Computed values

[RPBE] Hf diffusion along the coincidence interface of Rh(111) with O-terminated α-quartz SiO2(0001), matched at 13:4 surface cells, rotated by 13.9°, SiO2 strained by -1.5% and -1.5% (remark: the same calculation in r2SCAN missed its lab check; an idealized interface; metastable, as the host can rebuild around the defect): energy difference between the substitutional Hf–vacancy pair on Rh sites and the most stable state of Hf there = 0.10 eV, excess energy of interstitial or interstitialcy Hf over the most favorable Hf state there = 0.11 eV